a bilayer of α-In2Se3-type In2Te3 (fourfold side down) in AbBcA AcCbA stacking, sites lettered from the bottom, anions in capitals by optB86b-vdW (remark: not checked against measurements; rough, as the gap is nearly or fully closed; a layer's own planes slip at some shifts, so it may keep its form only by symmetry; sensitive to the choice of valence shells) → energy relative to AbBcA BaAcB stacking 127.37 meV per unit cell, interlayer spacing between the facing atomic planes 4.095 Å